Computed values

Q: What does HSE06 ΔSCF on r2SCAN geometries give for an In atom (with a share of the trapped electrons; neighbours O at 2.11, 2.13 and 2.25 Å; nearest metal Zn at 2.76 Å; 2.4 Å from the defect) at interstitial H (charge -1; as a hydroxyl; nearest metals Zn at 2.2 Å, In at 2.4 Å, In at 2.6 Å, In at 2.7 Å and Ga at 3.0 Å) in amorphous In-Ga-Zn-O (In:Ga:Zn = 3:1:2) (remark: not checked against measurements; a learned potential made the glass; metals trap two of the electrons, and in HSE06 such forms are almost never as stable as charge +1; without the cell's charged background, about 0.2 eV higher per unit of positive charge)?
A: The In 3d binding energy relative to the average for indium in the defect-free film is -0.65 eV.

Task: estimate the HSE06 ΔSCF on r2SCAN geometries result for an In atom (neighbours O at 2.01, 2.04 and 2.07 Å; H at 1.77 Å; nearest metal Ga at 3.32 Å; 1.77 Å from the defect) at an O vacancy holding two H (charge +2; as one H on metal and a hydroxyl; the missing O was bonded to 3 In; nearest metals In at 1.8 Å, In at 2.3 Å, In at 2.3 Å, In at 3.2 Å and In at 3.6 Å) in amorphous In-Ga-Zn-O (In:Ga:Zn = 10:1:1) (remark: not checked against measurements; a learned potential made the glass; without the cell's charged background, about 0.2 eV higher per unit of positive charge).
Answer: In 3d binding energy relative to the average for indium in the defect-free film 0.69 eV

Q: What does HSE06 ΔSCF on r2SCAN geometries give for an In atom (neighbours O at 2.13, 2.14, 2.15, 2.27 and 2.28 Å; H at 1.90 Å; nearest metal Ga at 3.12 Å; 1.9 Å from the defect) at interstitial H (charge -1; as H on metal; nearest metals In at 1.9 Å, Zn at 1.9 Å, Zn at 2.5 Å, In at 3.2 Å and In at 3.3 Å) in a-InGaZnO4 obtained at a quenching rate of 3 K ps⁻¹ (remark: not checked against measurements; a learned potential made the glass; usually not the lowest form at this charge; includes a lasting rearrangement of the glass; without the cell's charged background, about 0.2 eV higher per unit of positive charge)?
A: The In 3d binding energy relative to the average for indium in the defect-free film is -0.37 eV.

Task: estimate the HSE06 ΔSCF on r2SCAN geometries result for an In atom (with a share of the trapped electrons; neighbours O at 2.14, 2.16, 2.21 and 2.21 Å; H at 2.37 Å; nearest metal In at 3.00 Å; 2.37 Å from the defect) at an O vacancy holding one H (charge -1; as H on metal; the missing O was bonded to 2 In and 2 Zn; nearest metals Zn at 1.9 Å, Zn at 2.0 Å, In at 2.2 Å, In at 2.4 Å and Zn at 3.3 Å) in In-Zn-O in the amorphous phase (In:Zn at. ratio 1:2) (remark: not checked against measurements; a learned potential made the glass; it may ionize in a larger cell; metals trap two of the electrons, and in HSE06 such forms are almost never as stable as charge +1; without the cell's charged background, about 0.2 eV higher per unit of positive charge).
Answer: In 3d binding energy relative to the average for indium in the defect-free film -0.44 eV

Task: estimate the r2SCAN ΔSCF result for an In atom (with a share of the trapped electrons; neighbours O at 2.09, 2.13, 2.19 and 2.26 Å; nearest metal Ga at 3.01 Å; 1.82 Å from the defect) at an O vacancy (charge 0; the missing O was bonded to 3 In and 1 Ga; nearest metals Ga at 1.8 Å, In at 1.8 Å, In at 2.2 Å, In at 2.5 Å and Ga at 3.3 Å) in In-Ga-O in the amorphous phase (In:Ga at. ratio 1:1) (remark: not checked against measurements; a learned potential made the glass).
Answer: In 3d binding energy relative to the average for indium in the defect-free film -0.34 eV

Q: What does r2SCAN ΔSCF give for an In atom (neighbours O at 2.05, 2.14, 2.19, 2.20 and 2.54 Å; H at 1.86 Å; nearest metal In at 3.13 Å; 1.86 Å from the defect) at interstitial H (charge -1; as H on metal; nearest metals In at 1.9 Å, In at 1.9 Å, In at 2.7 Å, In at 2.7 Å and In at 3.4 Å) in In2O3 with an amorphous structure (remark: not checked against measurements; a learned potential made the glass; usually not the lowest form at this charge; includes a lasting rearrangement of the glass; without the cell's charged background, about 0.2 eV higher per unit of positive charge)?
A: The In 3d binding energy relative to the average for indium in the defect-free film is -0.43 eV.

Task: estimate the HSE06 ΔSCF on r2SCAN geometries result for an In atom (neighbours O at 2.05, 2.08, 2.16, 2.19 and 2.21 Å; nearest metal In at 3.04 Å; 2.76 Å from the defect) at an O vacancy (charge +2; the missing O was bonded to 3 In; nearest metals In at 2.2 Å, In at 2.2 Å, In at 2.8 Å, In at 3.3 Å and In at 3.6 Å) in amorphous In-Zn oxide (In:Zn = 2:1) (remark: not checked against measurements; a learned potential made the glass; includes a lasting rearrangement of the glass; without the cell's charged background, about 0.2 eV higher per unit of positive charge).
Answer: In 3d binding energy relative to the average for indium in the defect-free film 0.42 eV

Task: estimate the HSE06 ΔSCF on r2SCAN geometries result for an In atom (neighbours O at 2.19, 2.19, 2.20, 2.23 and 2.24 Å; H at 1.83 Å; nearest metal Ga at 2.95 Å; 1.83 Å from the defect) at an O vacancy holding one H (charge -1; as H on metal; the missing O was bonded to 3 In; nearest metals In at 1.4 Å, In at 2.1 Å, In at 2.3 Å, Zn at 2.9 Å and Zn at 3.3 Å) in amorphous In-Ga-Zn-O (In:Ga:Zn = 4:2:3) (remark: not checked against measurements; a learned potential made the glass; it may ionize in a larger cell; metals trap two of the electrons, and in HSE06 such forms are almost never as stable as charge +1; without the cell's charged background, about 0.2 eV higher per unit of positive charge).
Answer: In 3d binding energy relative to the average for indium in the defect-free film -0.32 eV